When a 2D slab of Ga$_{2}$TeS in C2/m, monoclinic (1 ML) is calculated with LDA (remark: doubtful), the hole effective mass m$_{h}$* harmonically averaged over directions is 3.053 m₀.
We ran r2SCAN on a (001)-oriented surface of orthorhombic lanthanum yttriate (d$_{slab}$ = 5.8 Å) and found that its conduction band minimum below the vacuum level is 1.9 eV.
We ran r²SCAN+rVV10 on a (110)-oriented surface of Ti$_{3}$FeIr$_{2}$ in P4/mmm, tetragonal (d$_{slab}$ = 10.3 Å) and found that its workfunction is 4.6 eV.
We ran r²SCAN+rVV10 on a Mn-on-Ti substitution in MoSi2-type Ti$_{2}$Pd (substitution level 1/18) and found that its DOS within ~0.4 eV of E$_{F}$ is 0.748 states/eV per atom, its spin polarisation near the Fermi level is 5.96 % and its largest local spin magnetic moment μ$_{spin}$ is 3.874 Bohr magnetons.
When a Ti-on-Ta substitution (12-fold site) in Ta$_{3}$B$_{2}$ in P4/mbm, tetragonal (substitution level 1/18) is calculated with PBEsol, the ΔE$_{sub}$ is -0.1 eV.
When LaAuCu$_{2}$ in R3m, rhombohedral is calculated with optPBE-vdW (remark: doubtful: it includes the strain energy of another functional's geometry), the formation energy is -0.4 eV per atom.
When a Sr-on-K substitution (site 2 of 2) in CsK$_{2}$InCl$_{6}$ in R3, rhombohedral (substitution level 1/6) is calculated with PBEsol, the net magnetic moment of the simulation cell (spin only) is 1 Bohr magnetons and the largest local spin magnetic moment μ$_{spin}$ is 0.334 Bohr magnetons.
When Ge$_{3}$Sn$_{2}$C$_{3}$ in Fmm2, orthorhombic is calculated with HSE06, the calculated energy band gap is 0.5 eV.